First-principles data

Q: What does DD-PBE0 on HSE06 geometries give for the Va$_\text{Si}$-N$_\text{C}$ complex in β-SiC (3C polytype, charge -1, spin 1, about C3v symmetry, nucleus: Si with 4 C at 1.87 to 1.89 Å, 4.64 Å from the atom with the most spin, mean of 3 alike)?
A: The spin-up minus spin-down electron count in the atom's Voronoi cell is 0.004 electrons.

Q: What does DD-PBE0 on HSE06 geometries give for the Te$_\text{Si}$-Al$_\text{Si}$ complex in c-Si (charge 0, spin 1/2, about C3v symmetry, nucleus: Si with 4 Si at 2.35 to 2.36 Å, 5.76 Å from the atom with the most spin, mean of 6 alike) (remark: the cell is far too small for this state)?
A: The spin-up minus spin-down electron count in the atom's Voronoi cell is 0.007 electrons.